{"compound": "Ga2Cu3P4", "space_group": "R-3m, No. 166", "method": "r2SCAN+rVV10", "magnetic moment [μB/atom]": 0.00}
{"compound": "CrVF5", "space_group": "C2/c", "method": "r2SCAN+U", "shear modulus [GPa]": 30, "Young's modulus [GPa]": 72}
{"compound": "AuV3O6", "space_group": "Pmn21", "method": "r2SCAN+U", "density [g/cm³]": 6.69, "energy above competing phases [meV/atom]": 34, "states at Fermi level [per eV per atom]": 0.13}
{"compound": "Fe7Ni2Mg3O15F", "space_group": "R3m, No. 160", "method": "r2SCAN", "formation energy [eV/atom]": -1.89}